the aqueous half-reaction [Cu(C2H4NO2)2(H2O)] + e⁻ ⇌ [Cu(C2H4NO2)2]⁻ + H2O, ligand, in any protonation state: glycinate / PBE0-D3(BJ)/SMD//B3LYP-D4 with no outer waters and a literature proton hydration energy (remark: the same calculation in ωB97M-V/SMD missed its lab check; the method's mean absolute error on like measurements is 0.38 V) / standard half-cell reduction potential versus SHE: -0.46 V
aqueous half-reaction [MoCl3(OH)(H2O)2] + e⁻ ⇌ [MoCl3(OH)(H2O)2]⁻ / ωB97M-V/C-PCM//B3LYP-D4 with no outer waters and a literature proton hydration energy (remark: the same calculation in ωB97M-V/SMD missed its lab check) / standard half-cell reduction potential versus SHE: 0.41 V
[NiCl2(H2O)4]⁺(aq)/[NiCl2(H2O)4](aq) half-cell / ωB97M-V/SMD//B3LYP-D4 with 12 explicit outer waters (remark: the method's mean absolute error on like measurements is 0.19 V) / standard half-cell reduction potential versus SHE: 2.46 V
[Ru(C3H2O4)(H2O)4]⁺(aq)/[Ru(C3H2O4)(H2O)4](aq) half-cell, ligand, in any protonation state: malonate / ωB97M-V/SMD//B3LYP-D4 with no outer waters and a literature proton hydration energy (remark: this method missed its lab check; the method's mean absolute error on like measurements is 0.49 V) / standard half-cell reduction potential versus SHE: 0.45 V